Simulation summary

When CaInF₃ (R3m, No. 160) is calculated with r²SCAN shifted to the HSE06 gap, the static refractive index n(0) is 1.77, the optical dielectric constant is 3.13, the RI at 589 nm is 1.83, the optical birefringence (λ → ∞) is 0.005, the birefringence Δn at 589 nm is 0.011 and the V_d is 17. We ran r²SCAN+rVV10 shifted to the HSE06 gap on Rb₃TlCl₆ (P2₁/c, No. 14) and found that its static refractive index n(0) is 1.73, its optical dielectric constant is 3.01, its RI at 589 nm is 1.78, its optical birefringence (λ → ∞) is 0.015, its birefringence Δn at 589 nm is 0.016 and its V_d is 22. We ran r²SCAN+rVV10 shifted to the HSE06 gap on Tl₂LaPrS₄ (P2/m, No. 10) and found that its static refractive index n(0) is 2.56, its optical dielectric constant is 6.53, its RI at 589 nm is 2.74, its optical birefringence (λ → ∞) is 0.008, its birefringence Δn at 589 nm is 0.012 and its photon energy at which the direct absorption coefficient reaches 1 μm⁻¹ is 3.11 eV. When Tl5AtF8 (I-4) is calculated with r²SCAN shifted to the HSE06 gap, the static refractive index n(0) is 1.93, the optical dielectric constant is 3.71, the RI at 589 nm is 1.99, the optical birefringence (λ → ∞) is 0.068, the birefringence Δn at 589 nm is 0.075 and the V_d is 19. When Sr₂AcAlO₅ (I4/mcm, No. 140) is calculated with r²SCAN shifted to the HSE06 gap, the static refractive index n(0) is 1.88, the optical dielectric constant is 3.53, the RI at 589 nm is 1.91, the optical birefringence (λ → ∞) is 0.006, the birefringence Δn at 589 nm is 0.007 and the V_d is 50. We ran r²SCAN+rVV10 shifted to the HSE06 gap on BaSb₂Se₄ (P2₁/c, No. 14) and found that its static refractive index n(0) is 3.16, its optical dielectric constant is 10.0, its RI at 589 nm is 4.10, its optical birefringence (λ → ∞) is 0.455, its birefringence Δn at 589 nm is 1.313 and its photon energy at which the direct absorption coefficient reaches 1 μm⁻¹ is 1.90 eV. When Cs2KLuSb2 (Ibam) is calculated with r²SCAN+rVV10 shifted to the HSE06 gap, the static refractive index n(0) is 2.46, the optical dielectric constant is 6.05, the RI at 589 nm is 3.01, the optical birefringence (λ → ∞) is 0.143, the birefringence Δn at 589 nm is 0.365 and the photon energy at which the direct absorption coefficient reaches 1 μm⁻¹ is 1.95 eV. We ran r²SCAN+U shifted to the HSE06 gap on wolframite-type MnReO₄ and found that its static refractive index n(0) is 2.78, its optical dielectric constant is 7.72, its RI at 589 nm is 2.32, its optical birefringence (λ → ∞) is 0.408, its birefringence Δn at 589 nm is 0.944 and its photon energy at which the direct absorption coefficient reaches 1 μm⁻¹ is 1.62 eV.